First-principles data

## interstitial H near the interface of nitrided SiO2 on Si0.75Ge0.25(110) strained to Si, 0.5 Å from interface 1 in a-SiO2, bonded to 1 N for q = +1 and to 1 Si for q = -1
DFT (r2SCAN) results
remark: one site in one model; one charge is only metastable; the H stays a proton, with its electrons on the stack's own atoms; the same calculation in HSE06 missed its lab check
(+1/0) charge transition level above the VBM of Si0.75Ge0.25: 1.08 eV

## interstitial H near the interface of pseudomorphic Si on Si0.75Ge0.25(001), 6.8 Å into the Si from interface 1, bonded to 2 Si at charge +1, bonded to 1 Si at charge -1
TASK results
remark: one site in one model; a metastable level in HSE06; the same calculation in HSE06 missed its lab check
(0/-1) charge transition level above the VBM of Si0.75Ge0.25: 0.41 eV

## Ge at an interstitial site near the interface between HfO2/SiO2 and strained Si0.75Ge0.25(001) (in-plane lattice parameter of Si), 1.4 Å into the amorphous SiO2 from interface 4, the lower (001) face of Si0.75Ge0.25 against SiO2, bonded to 3 O at charge +2, bonded to 1 H + 1 O + 2 Si at charge 0
hybrid DFT (HSE06) results
remark: one site in one model; a metastable level; its depth differs with its charge; this method missed its lab check
(+2/+1) charge transition level above the VBM of Si0.75Ge0.25: 0.09 eV
(+2/+1) charge transition level below the CBM of Si0.75Ge0.25: 0.82 eV
(+2/+1) charge transition level above the VBM of amorphous HfO2: 3.60 eV
Ec − E(+2/+1), amorphous HfO2: 1.96 eV
(+2/+1) charge transition level above the VBM of amorphous SiO2: 4.19 eV
Ec − E(+2/+1), amorphous SiO2: 3.29 eV